Computed values

| Compound | Symmetry | Case | Functional | Result | experimental value |
|---|---|---|---|---|---|
| hexagonal NiSe | P63/mmc | - | rev-vdW-DF2 | density 7.483 g/cm^3; average nearest-neighbor distance ⟨d_NN⟩ 2.492 angstrom; lattice parameter along the a axis 3.684 angstrom; c-axis length 5.199 angstrom; shortest distance between nickel and a neighbouring atom 2.492 angstrom | density 7.2 g/cm³ (hexagonal, 298 K), a = 3.661, c = 5.356 Å (NiAs type (β), 293 K, Ni-rich phase boundary, cooled from 550 °C, X-ray powder diffraction) |
| Hg6Cd2S5Se3 | P3m1 | - | PBEsol | density 7.119 g/cm^3; average nearest-neighbor distance ⟨d_NN⟩ 2.570 angstrom; lattice parameter along the a axis 4.219 angstrom; c-axis length 27.62 angstrom; mean distance between the mercury site and the 4 closest atoms 2.583 angstrom | - |
| PtAgCuGa intermetallic | Pmmm | - | PBEsol | density 12.65 g/cm^3; average nearest-neighbor distance ⟨d_NN⟩ 2.647 angstrom; lattice parameter along the a axis 3.619 angstrom; b-axis lattice constant 3.863 angstrom; c-axis length 4.096 angstrom; mean distance between the gallium site and the 12 closest atoms 2.732 angstrom | - |
| Ag3Zn intermetallic | Pm-3m | - | PBEsol | density 10.10 g/cm^3; average nearest-neighbor distance ⟨d_NN⟩ 2.828 angstrom; lattice parameter along the a axis 3.999 angstrom; mean distance between the silver site and the 12 closest atoms 2.828 angstrom | - |
| CSi2 | P3m1 | - | PBEsol | density 2.983 g/cm^3; average nearest-neighbor distance ⟨d_NN⟩ 1.961 angstrom; lattice parameter along the a axis 3.190 angstrom; c-axis length 8.610 angstrom; mean distance between the carbon site and the 4 closest atoms 1.923 angstrom | - |
| MgFe2O4 | Cmcm | - | PBE | density 4.802 g/cm^3; average nearest-neighbor distance ⟨d_NN⟩ 2.003 angstrom; lattice parameter along the a axis 2.900 angstrom; b-axis lattice constant 9.694 angstrom; mean distance between the iron site and the 6 closest atoms 2.042 angstrom | MgFe2O4 (spinel, Fd-3m): density 4.52 g/cm³ (X-ray density) |
| Co2PtPd intermetallic | Pmmm | AFM, alternating (010) planes | PBE | density 13.01 g/cm^3; average nearest-neighbor distance ⟨d_NN⟩ 2.641 angstrom | - |
| BiSb3Se6 | R3m | - | PBE+D3(BJ) | density 6.517 g/cm^3; average nearest-neighbor distance ⟨d_NN⟩ 2.850 angstrom; lattice parameter along the a axis 4.054 angstrom; c-axis length 56.28 angstrom; average distance from the Se site to its first coordination shell 2.909 angstrom | - |
| BiAlPAs | P3m1 | - | PBEsol | density 5.191 g/cm^3; average nearest-neighbor distance ⟨d_NN⟩ 2.503 angstrom; lattice parameter along the a axis 4.020 angstrom; c-axis length 7.814 angstrom; mean distance between the bismuth site and the 4 closest atoms 2.838 angstrom | - |
| scandium yttrium nitride ScYN2 | P4/mmm | - | r2SCAN | density 5.102 g/cm^3; average nearest-neighbor distance ⟨d_NN⟩ 2.357 angstrom; lattice parameter along the a axis 3.343 angstrom; c-axis length 4.715 angstrom; mean distance between the yttrium site and the 6 closest atoms 2.362 angstrom | - |
| arsenic triselenide | R-3m | - | PBE+D3(BJ) | density 5.749 g/cm^3; average nearest-neighbor distance ⟨d_NN⟩ 2.657 angstrom; lattice parameter along the a axis 3.772 angstrom; c-axis length 27.20 angstrom; mean distance between the arsenic site and the 6 closest atoms 2.705 angstrom | As2Se3 (monoclinic, P21/c): density 4.85 g/cm³ (single crystal, 293 K) |
| TaCoAl2 intermetallic | P4/mmm | - | PBEsol | density 8.674 g/cm^3; average nearest-neighbor distance ⟨d_NN⟩ 2.702 angstrom; lattice parameter along the a axis 3.821 angstrom; c-axis length 3.853 angstrom; mean distance between the tantalum site and the 12 closest atoms 2.709 angstrom | - |
| TiSiTaC3 | C2221 | - | PBE | density 6.411 g/cm^3; average nearest-neighbor distance ⟨d_NN⟩ 1.967 angstrom; lattice parameter along the a axis 4.754 angstrom; b-axis lattice constant 13.50 angstrom; c-axis length 4.729 angstrom | - |
| filled skutterudite LaFe4As12 | Im-3 | - | PBE | density 7.136 g/cm^3; average nearest-neighbor distance ⟨d_NN⟩ 2.415 angstrom; lattice parameter along the a axis 8.373 angstrom; mean distance between the arsenic site and the 4 closest atoms 2.494 angstrom | a = 8.325 Å (filled skutterudite) |
| L12 Pt3Zn | Pm-3m | - | PBEsol | density 18.56 g/cm^3; average nearest-neighbor distance ⟨d_NN⟩ 2.740 angstrom; lattice parameter along the a axis 3.876 angstrom; mean distance between the platinum site and the 12 closest atoms 2.740 angstrom | a = 3.89 Å (L1_2, stable below about 800 C) |
| barium aluminum hafnium oxide BaAl2HfO6 | Imm2 | - | PBE | density 6.855 g/cm^3; average nearest-neighbor distance ⟨d_NN⟩ 2.005 angstrom; lattice parameter along the a axis 5.537 angstrom; b-axis lattice constant 7.605 angstrom; c-axis length 5.359 angstrom; average distance from the Ba site to its first coordination shell 2.444 angstrom | - |